DFT results

rev-vdW-DF2 gives the reaction Ta((CH3)3CN)(N(CH3)2)(NH2)* + H* → Ta((CH3)3CN)(NH2)* + HN(CH3)2* on N-terminated ε-TaN(10-11) (remark: the saddle is only one stage's, and another may be higher; a much lower path may exist; DFT didn't follow the whole path) a Ta-N separation at the saddle point for the dissociating bond of 2.12 Å, a N-H bond length in the transition state (forming bond) of 1.51 Å, a ν_imag of the transition state (magnitude, slab frozen) of 953 cm-1, a net QTAIM charge on the adsorbate in the transition state of 0.00 e and a ZPVE correction to the forward barrier height of -0.02 eV.